Calculated properties

Within r2SCAN+rVV10, Hf0.5Zr0.5O2 in the tetragonal P42/nmc phase (polar-phase (111) in-plane lattice, ε∥ = -2%, this phase in its lowest-energy epitaxial orientation, single quasirandom Hf16Zr16O64 supercell) (remark: the tetragonal cell is distorted, and is tetragonal only on average) is found to have a mean Bader net atomic charge on hafnium of 2.73 e, a mean Bader net atomic charge on zirconium of 2.69 e and a mean Bader net atomic charge on oxygen of -1.35 e.
Within r2SCAN+rVV10, Pca2₁ HfO2 (+1% biaxial strain in the (101) plane of the film) is found to have a mean Bader net atomic charge on hafnium of 2.73 e and a mean Bader net atomic charge on oxygen of -1.37 e.